Computed values

| Compound | Space group | Case | Functional | Computed electronic band gap [eV] | measured |
|---|---|---|---|---|---|
| Nb3Pd2Al3 | P-62m | - | hybrid DFT (HSE06) | 0.00 | - |
| TiSi (100) surface | Cmmm | 16.2 Å thick film | DFT (r2SCAN) | 0.00 | bulk TiSi (Pnma): band gap 0 eV (metallic, no gap) |
| CdHgZnS3 | P21 | (100) surface, 12.0 Å film | HISS | 2.79 | - |
| KNa2P (110) surface | Fm-3m | 12.7 Å thick film | DFT-PBEsol | 0.38 | - |
| Ta4Ga2N (100) surface | Pbam | 10.8 Å thick film | HSE12s | 0.00 | - |
| Ta2NbP3 | - | film, in (10-10) orientation,, approximately 10 Å in thickness, {11-20}-oriented in the parent hexagonal frame, molybdenum in place of the outermost tantalum | optB88-vdW | 0.00 | - |
| cotunnite PbCl2 | Pnma | (001) surface, 5.0 Å film | DFT-PBEsol | 2.31 | bulk PbCl2 (orthorhombic, Pnma): band gap 4.88 eV (298 K) |
| GaIn3N3As | Pm | - | hybrid DFT (HSE06) | 0.00 | - |
| RbScS2 | - | film, in (11-20) orientation,, slab thickness of about 10 Å | HISS | 3.20 | - |
| Zr2Ag3 (110) surface | I4/mmm | 4.7 Å thick film | DFT (r2SCAN) | 0.00 | - |
| ZrAuZn2 | F-43m | (110) surface, 11.4 Å film | r²SCAN+rVV10+SOC | 0.00 | - |
| Au3Ag8 (100) surface | C2/m | 13.1 Å thick film | hybrid DFT (HSE06) | 0.00 | - |
| Ga2SbAs | Cmmm | - | TPSSh | 0.61 | GaAs0.5Sb0.5 (alloy, F-43m): band gap 0.81 eV |
| Rb2TiBr4I2 (010) surface | C2/m | 3.7 Å thick film | N12-SX | 2.49 | - |
| OsSbTe | P21/c | - | optB88-vdW | 0.89 | - |
| In3Te (11-20) surface | R-3m | 6.2 Å thick film | HSE03+SOC | 0.00 | - |